DFT results

silicon, B–Fe complex (B_Si–Fe_i), charge 0, C3v symmetry, local vibrational mode: the 2nd highest of 2 found about its light atoms, 2-fold degenerate / PBEsol at r²SCAN's lattice (remark: further local modes may be missing) / vibrational wavenumber in the harmonic approximation using a cell with 64 sites and a single k point: 558 cm-1
the gas-phase dissociative electron attachment e⁻ + AlMe2Cl → AlMe2⁻ + Cl / B2GP-PLYP-D3(BJ)//ωB97X-D3(BJ) (remark: not checked against measurements) / thermodynamic threshold energy at 0 K: 4.42 eV
indium gallium oxide (amorphous, 1 In per 5 Ga), O atom (bonded to 3 Ga; 2.58 Å from the defect) at an O vacancy (charge +2; the missing O was bonded to 3 Ga; nearest metals Ga at 2.0 Å, Ga at 2.1 Å, Ga at 2.5 Å, In at 3.0 Å and Ga at 3.3 Å) / LAK on r²SCAN geometries (remark: such values missed their lab check; a learned potential made the glass) / C_Q (e²qQ/h) of ¹⁷O: 6.74 MHz
wurtzite GaN containing 16.7 at.% scandium relative to total cations, (0001) thin film under 0% biaxial strain, one quasirandom Ga40Sc8N48 supercell / r²SCAN+rVV10 / mass density: 5.614 g cm⁻³ / effective polar phonon frequency perpendicular to c: 548 cm-1 / effective polar phonon frequency along c: 503 cm-1